DFT results

Q: What does HSE06 ΔSCF on r2SCAN geometries give for an O atom (neighbours Ga at 1.83 Å (which has 4 O), Ga at 1.87 Å (4 O), Zn at 1.95 Å (3 O); 3.08 Å from the defect) at interstitial H (charge -1; as H on metal; nearest metals Zn at 1.7 Å, Zn at 1.7 Å, Ga at 2.8 Å, Ga at 3.0 Å and Ga at 3.4 Å) in amorphous In-Ga-Zn-O (In:Ga:Zn = 1:3:2) (remark: not checked against measurements; a learned potential made the glass; usually not the lowest form at this charge; without the cell's charged background, about 0.2 eV higher per unit of positive charge)?
A: The O 1s binding energy relative to the average for oxygen in the defect-free film is 0.26 eV.

Task: estimate the r2SCAN+rVV10 with PBEsol's Born charges and ε∞ result for (Zn, Nb) co-doped SrTiO$_3$ perovskite (1 Zn and 2 Nb on Ti sites per 4 f.u.) (stress-free P1 cell, most stable ordering found, pseudocubic frame with a ≤ b ≤ c, single-domain state at 0 K, strain held fixed) (remark: this method missed its lab check; seems to include a switch that may be irreversible; the cell is polar, so this may be a frozen ferroelectric's response; omits the quantum motion that keeps real SrTiO3 non-polar).
Answer: dielectric constant along a between fields of ±1 MV/cm 148, field-induced polarization along a at 1 MV/cm (stiffer sense) 8.41 μC/cm2, stored energy density at 1 MV/cm along a (stiffer field polarity) 3.27 J/cm³, field-induced polarization along a at 1 MV/cm (softer sense) 17.64 μC/cm2 and ESD at 1 MV/cm along a (softer bias polarity) 3.14 J/cm³

Task: estimate the DD-RSH-CAM result for Ba on Si's site in α-quartz SiO2 (space group P3221) (remark: this charge state isn't settled).
Answer: nearest-neighbor Ba-O distance (charge state +1) 2.32 Å, barium displacement from the lattice site in the +1 charge state 1.52 Å, nearest-neighbor Ba-O distance (charge state -1) 2.35 Å, barium displacement from the lattice site in the -1 charge state 1.21 Å, nearest-neighbor Ba-O distance (charge state -2) 2.35 Å and barium displacement from the lattice site in the -2 charge state 0.95 Å

Task: estimate the HISS result for an O vacancy near the interface between monoclinic HfO$_2$(001) and amorphous SiO$_2$, HfO$_2$ on top (1.5 Å into the monoclinic HfO2 from interface 1, total charge 0, reaction: the O vacancy + H2 → 2 H on its cations) (remark: one path at one site in one model; the H2 is bound to the site; the start is hardly a minimum; not checked against measurements).
Answer: E$_{IS}$ relative to neutral site + H$_2$(g) -0.08 eV

Task: estimate the r²SCAN result for a periodically ordered alloy containing 1 Si_Ge per 2 Ge lattice sites in Ge (space group Fd$\bar{3}$m) (neutral GeSi supercell, space group F$\bar{4}$3m, uniaxial tension along [111], all other stress components relaxed).
Answer: deformation energy ΔE at 1% strain in tension 1.2 meV atom⁻¹, deformation energy ΔE at 2.5% strain in tension 7.1 meV atom⁻¹, deformation energy ΔE at 5% strain in tension 27.8 meV atom⁻¹, deformation energy ΔE at 7.5% strain in tension 60.1 meV atom⁻¹, deformation energy ΔE at 10% strain in tension 102.4 meV atom⁻¹ and deformation energy ΔE at 12.5% strain in tension 152.4 meV atom⁻¹

Task: estimate the ωB97M-V//ωB97X-D3(BJ) result for the splitting of a free, rearranged MoH$_2$Cl⁺ ion into neutral MoH$_2$ and a singly charged chlorine cation (remark: not checked against measurements).
Answer: dissociation energy (T = 0 K) 8.93 eV

Task: estimate the rev-vdW-DF2//r2SCAN+rVV10 result for aniline adsorbed on Si(100)-(2×1), with one Cl on each dimer atom (undissociated, 0.85 molecules/nm²) (remark: not checked against measurements).
Answer: adsorbate binding energy E$_b$ (more negative = stronger binding) -0.35 eV

Q: What does ωB97X-D3(BJ) give for the transition state of the gas-phase reaction MoOF4 + cyclo[OSiH2OSiH2] → MoO(OSiH2OSiH2F)F3 (singlet path; second reactant: a molecular model of a siloxane ring of two Si; surface modeled: silica)?
A: The modulus of the imaginary frequency ω‡ is 165 cm^-1 and the sum of Hirshfeld charges on the atoms of the first reactant is 0.08 e.

Task: estimate the r2SCAN+rVV10//rev-vdW-DF2 result for Ru(Me-amd)2(CO)2 adsorbed on Ru(0001) precovered with 5.0 H per nm² (1.59 nm² cell, Me-amd: N,N'-dimethylacetamidinate) (remark: the same calculation in rev-vdW-DF2 missed its lab check on clean surfaces; the search may have missed a lower arrangement of the layer).
Answer: adsorption energy ΔE$_{ads}$ (exothermic negative) -4.28 eV and weakening of adsorption relative to the clean surface (positive if weaker) 0.03 eV

Q: What does r²SCAN give for Pca2₁ HfO$_2$ with 6.25% Al on cation sites, compensated by vacancies on 1.56% of O sites ((001) film, -1% biaxial strain, Hf$_{30}$Al$_2$O$_{63}$ SQS cell, homogeneous polarization switching via Pbcm with O crossing the cation planes) (remark: not checked against measurements)?
A: The ferroelectric switching energy barrier is 162.0 meV per formula unit, the energy of the switched state relative to the initial state, with the dopant sites unchanged is 14.2 meV per formula unit and the half of the polarisation reversal 2P_s along the c-axis is 72.5 μC/cm2.

Q: What does r2SCAN+rVV10//rev-vdW-DF2 give for MoOCl$_4$(a) → MoOCl$_3$(a) + Cl(a) on the Mo(321) surface with a preadsorbed oxygen density of 10.8 atoms/nm² (slab cell with a surface area of 1.11 nm²) (remark: the same calculation in rev-vdW-DF2 missed its lab check on clean surfaces' barriers; the barrier may be too high, as the path starts above the reactants' lowest state; the layer rearranges into a higher form than its reference, and a lower one may exist)?
A: The apparent activation energy relative to the gas-phase reactant is -2.98 eV and the change in apparent activation energy relative to the clean surface, both measured from the gas phase is 4.55 eV.

Task: estimate the HSE06 result for a $\mathrm{Pb_{Ga}}$ center in CuAu-ordered Ga$_{0.5}$Al$_{0.5}$As (space group P$\bar{4}$m2) (ordered alloy).
Answer: nearest-neighbor Pb-As distance (charge state +1) 2.64 Å, lead displacement from the lattice site in the +1 charge state 0.01 Å, nearest-neighbor Pb-As distance (charge state 0) 2.73 Å, lead displacement from the lattice site in the 0 charge state 0.07 Å, nearest-neighbor Pb-As distance (charge state -1) 2.79 Å and lead displacement from the lattice site in the -1 charge state 0.40 Å

Task: estimate the r2SCAN with half a core hole result for an O atom (of a hydroxyl; neighbours Zn at 2.09 Å (which has 4 O), In at 2.19 Å (6 O), In at 2.20 Å (6 O); H at 0.998 Å; 1.0 Å from the defect) at interstitial H (charge +1; as a hydroxyl; nearest metals In at 2.6 Å, Zn at 2.7 Å, In at 2.7 Å, In at 2.7 Å and In at 2.8 Å) in amorphous In-Ga-Zn oxide (In:Ga:Zn = 2:1:2) (1 eV broadening, energy scale calibrated to ZnO's measured peak) (remark: such values missed their lab check; a learned potential made the glass).
Answer: onset energy of the oxygen K-edge NEXAFS spectrum at the 0.25 Mb level 533.16 eV, O K-edge XAS centroid (528–548 eV) 540.17 eV, energy position of peak 1 of 2 in the O K-edge X-ray absorption near-edge structure 535.2 eV and absorption peak position E$_{peak}$ at the O K edge (peak 2 of 2) 540.9 eV

Task: estimate the r2SCAN-D4//rev-vdW-DF2 result for Nb$_2$Cl$_{10}$ (solid) (molecular solid, C2/m, 3 f.u. per primitive cell) (remark: the same calculation in rev-vdW-DF2 missed its lab check on differences between like compounds; melting and decomposition are ignored).
Answer: log₁₀[p$_{vap}$(0 °C)/Pa] 2.1, log₁₀[p$_{vap}$(25 °C)/Pa] 3.2, log₁₀[p$_{vap}$(50 °C)/Pa] 4.1, log₁₀[p$_{vap}$(100 °C)/Pa] 5.5 and sublimation temperature T$_{sub}$ at a vapour pressure of 1 mmHg 273 K

Q: What does DLPNO-CCSD(T)/CBS//B3LYP-D4 plus ωB97M-V/SMD solvation give for Si–Si bond rupture in aqueous medium with F⁻ as the etching species (silicon represented by the cluster Si(OH)$_2$F–SiH$_3$) (3 additional explicit water molecules, 1 M etchant, associative mechanism) (remark: this method missed its lab check; the change with temperature is unreliable)?
A: The log10(k$_{Eyring}$/s⁻¹) per bond at 80 °C with 1 mol/L etchant is 3.1.

Task: estimate the ωB97M-V//ωB97X-D3(BJ) result for gaseous SiCl2(OiPr) (name: dichloro(isopropoxo)silicon).
Answer: Si(3p) character of the attached electron's orbital at the anion's equilibrium geometry 33 %, Si(3s) character of the attached electron's orbital at the anion's equilibrium geometry 33 %, Cl(3p) character of the attached electron's orbital at the anion's equilibrium geometry 27 % and rms radius of the added electron's orbital at the anion equilibrium geometry 1.9 Å

Task: estimate the ωB97X-D3(BJ) result for the transition state of the gas-phase silylation SiH2Cl2 + SiH2Cl2 → SiHCl2SiHCl2 + H2 (singlet path).
Answer: modulus of the imaginary frequency ω‡ 1391 cm^-1, Si···H separation in the additional bonding contact between the reactants 1.57 Å, Mayer bond order for the additional inter-reactant Si-H bond 0.41 and sum of Hirshfeld charges on the atoms of the first reactant -0.04 e

Task: estimate the r2SCAN + Boltzmann transport result for C54 Ge$_2$Ti (lattice parameters ordered a < b < c) (remark: this method missed its lab check).
Answer: electron mean free path in the a direction at 295 K, as the ρλ product over the electron-phonon resistivity 10.0 nm, EMFP at 295 K, ∥ b (ρλ product / phonon-limited resistivity) 9.64 nm, phonon-limited electron mean free path at 295 K along the c axis, calculated as ρλ divided by the phonon-limited resistivity 11.5 nm, λ$_e$ along a (current-weighted, T = 295 K) 10.9 nm, λ$_e$ along b (current-weighted, T = 295 K) 10.7 nm and current-weighted electron MFP along c at 295 K 12.6 nm

Task: estimate the r2SCAN+rVV10 result for a C atom (in C4F5; bonded to 2 F and 2 C; one of 2 alike) of reacted octafluorocyclobutane (split into F (on Ti), C4F5 (on Ti) and 2 × F (on Si and Ti)) on clean C54-TiSi$_2$(001) slab (surface concentration Γ = 0.64 nm⁻²) (remark: the thin slab distorts; the surface is metastable, as it has a lower form; other products may be lower).
Answer: min. C-F bond distance 1.35 Å, C-F bond length (max) 1.36 Å, smallest bonded C–C distance 1.53 Å, largest bonded C–C distance 1.56 Å and height along the surface normal, measured from the adsorbate-free slab's topmost heavy atom 3.3 Å

Task: estimate the RPBE//rev-vdW-DF2 result for the reaction COH* → OH* + C* on Mo/Si-terminated tetragonal MoSi2(110).
Answer: energy barrier for the surface reaction from the adsorbed initial state 1.04 eV

Q: What does r²SCAN give for a $\mathrm{Co_{Mo}}$ center in AlMo$_3$ (space group Pm$\bar{3}$n) (remark: it's magnetic in only some functionals)?
A: The relaxation volume in a 216-site supercell is -3.6 Å³, the nearest defect atom–Mo distance is 2.48 Å, the Bader charge of the Co defect atom is -0.51 e and the Co defect site moment along the supercell's total magnetic moment is 1.45 μ_B.

Q: What does LDA on r2SCAN+rVV10 geometries give for a free-standing rock-salt (Fm-3m) ZnO(110) slab with 5 cation layers (clean slab) (remark: not checked against measurements)?
A: The energy of the crystal that it was cut from relative to the bulk wurtzite (P63mc) phase is 216.6 meV per cation.

Task: estimate the r²SCAN result for an unsupported (100) film with a thickness of 1.94 nm, made of AlRu (space group Pm$\bar{3}$m) (conduction along [010] at 300 K, decomposed by atomic-sphere projection, 13 layers of atoms, each face ending in aluminum).
Answer: proportion of the total ballistic conductance G$_{bal}$ in atomic plane 7 from the top (a plane of aluminum) 0.7 %

Q: What does r2SCAN+rVV10 give for the reaction H* + H* → H2(g) (recombinative desorption) at two bonded surface atoms (Ga-H and N-H) on otherwise unpassivated Al$_{0.25}$Ga$_{0.75}$N(10$\bar{1}$0) surface (in-plane supercell area 1.29 nm²) (remark: one random arrangement of the alloy)?
A: The E$_{ZPE}$(TS) − E$_{ZPE}$(initial state) is -0.15 eV and the ZPE contribution to the reaction energy, taken to the separated products is -0.24 eV.

Task: estimate the r²SCAN result for gamma-As$_2$Rh$_2$Sr (DFT-r2SCAN optimised crystal structure).
Answer: ⟨v$_F$⟩ 5.24 ×10⁵ m/s

Task: estimate the r2SCAN+rVV10 result for (Ca, Ta)-codoped w-AlN with Ca on 16.7% and Ta on 8.33% of cation sites (zero pressure, single Al$_{36}$Ca$_8$Ta$_4$N$_{48}$ SQS realization, uniform (no nucleation or domain walls) switching through the layered hexagonal structure) (remark: this method missed its lab check; real films switch at far lower fields).
Answer: forward-switching intrinsic E$_c$, from the steepest gradient of the energy–polarization path 25.4 MV/cm and intrinsic switching field from the maximum slope of the energy path, backward 22.8 MV/cm

Q: What does LDA give for anatase TiO2 with 2 Y for Ti and 1 O vacancy in 16 formula units (lowest arrangement found, stress-free, space group Pm, the ideal anatase cell's axes a ≤ b, single domain at 0 K and fixed strain) (remark: the same calculation in r2SCAN+rVV10 missed its lab check; the anatase cell is probably only metastable; functionals disagree on whether it's polar; the cell is polar, so this may be a frozen ferroelectric's response)?
A: The dielectric constant along a between fields of ±1 MV/cm is 62.9, the polarization change ΔP along a under an applied field of 1 MV/cm is 5.48 μC/cm2 and the energy storage density at 1 MV/cm along the a axis is 2.33 J/cm³.

Q: What does PBE0-D3(BJ) give for the gas-phase reaction Sn(guan)2 → Sn(guan) + guan (guan: N,N'-diisopropyl-2-dimethylamidoguanidinato) (remark: not checked against measurements)?
A: The bond dissociation enthalpy at 298 K is 283.8 kJ/mol and the reaction entropy ΔS$_r$ (298 K, 1 bar) is 239 J/(mol K).

Q: What does a collision-limit estimate on PBE0-D3(BJ) give for the gas-phase reaction SbF2 → SbF + F (remark: not checked against measurements)?
A: The common logarithm of an upper bound on the high-pressure-limit rate constant in s⁻¹ at 200 °C is -31.8, the common logarithm of an upper bound on the high-pressure-limit rate constant in s⁻¹ at 300 °C is -23.5 and the common logarithm of an upper bound on the high-pressure-limit rate constant in s⁻¹ at 400 °C is -17.6.

Task: estimate the optB86b-vdW on r2SCAN geometries result for a $\mathrm{Mn_{i}}$ center in CW (space group P$\bar{6}$m2) (remark: not checked against measurements).
Answer: impurity formation energy of Mn with μ_Mn = E$_{bulk}$(Mn) 6.44 eV

Q: What does PBEsol + Boltzmann transport with a constant mean free path give for LuMo6S8 (space group R-3) (r2SCAN structure) (remark: the same calculation in r2SCAN missed its lab check; so anisotropic that a polycrystal's value can lie far from the mean)?
A: The apparent carrier conc. n$_{Hall}$ at 295 K (from magnitude of avg. R$_H$) is 0.341 ×10²² cm⁻³ and the Hall mobility per nm of mean free path at 295 K is 3.91 cm2/V·s.

Q: What does r²SCAN give for cleavage along the (010) plane of HfO$_2$ (space group P2$_1$/c) (monoclinic baddeleyite phase, a < b < c, β = 100°, cleaved between atomic layers 0.08 Å apart, both surfaces O-terminated)?
A: The rigid decohesion energy at an opening of 1.05 Å is 3.923 J/m^2, the rigid decohesion energy at an opening of 1.4 Å is 4.892 J/m^2, the rigid decohesion energy at an opening of 1.9 Å is 5.667 J/m^2, the rigid decohesion energy at an opening of 2.6 Å is 6.116 J/m^2, the rigid decohesion energy at an opening of 3.6 Å is 6.307 J/m^2 and the decohesion energy for complete rigid separation is 6.362 J/m^2.